Crystal & Space group & Functional & Result \\
\hline
Be2ClF7 & Cc, no. 9 & r2SCAN+rVV10 & calculated density 2.35 g/cm³; decomposition energy (negative if stable) 28 meV per atom; cohesion energy 3.91 eV atom⁻¹ \\
Zr2Be2C3 & R-3m, no. 166 & r2SCAN meta-GGA & electron-phonon resistivity at 300 K 17.4 μΩ-cm \\